{"formula": "Rb2Cd2SSe2", "sg": "C2/m", "xc": "PBEsol", "remark": "doubtful", "directionally averaged hole effective mass (harmonic mean) [mₑ]": 0.583}
{"formula": "MgCd3SSe3", "sg": "Cm", "xc": "TASK", "directionally averaged hole effective mass (harmonic mean) [mₑ]": 0.497}
{"formula": "Pb8Cd2TeS3Se6", "sg": "Pm", "xc": "r2SCAN", "directionally averaged hole effective mass (harmonic mean) [mₑ]": 0.258}
{"formula": "Ta2Ga2O2BrCl7", "sg": "P1", "xc": "rev-vdW-DF2", "directionally averaged hole effective mass (harmonic mean) [mₑ]": 0.776, "excess enthalpy over a mechanical mixture of C2 TaGaOCl4 and C2 TaGaOBr4 [meV per atom]": 0.736}
{"formula": "BeZn3TeS3", "sg": "R3m", "xc": "SCAN+rVV10", "directionally averaged hole effective mass (harmonic mean) [mₑ]": 0.404, "excess enthalpy over a mechanical mixture of P-43m BeZn3Te4 and P-43m BeZn3S4 [meV per atom]": 62.78}
{"formula": "Na4NiPtSe4", "sg": "Cm", "xc": "PBEsol", "directionally averaged hole effective mass (harmonic mean) [mₑ]": 1.874, "G_VRH [GPa]": 14.32, "isotropic Young's modulus in the Voigt–Reuss–Hill (VRH) scheme [GPa]": 37.98, "highest zone-center phonon frequency of the computed cell [cm^-1]": 273.6, "excess enthalpy over a mechanical mixture of Cmc21 Na2PtSe2 and Cmc21 Na2NiSe2 [meV per atom]": 6.427, "Poisson's ratio (Voigt–Reuss–Hill average)": 0.326}
{"formula": "K3In2Br5", "sg": "I4/mmm", "xc": "OFR2", "directionally averaged hole effective mass (harmonic mean) [mₑ]": 0.494}
{"formula": "NaTlCl4", "sg": "I41/a", "xc": "r2SCAN", "remark": "doubtful", "directionally averaged hole effective mass (harmonic mean) [mₑ]": 3.093}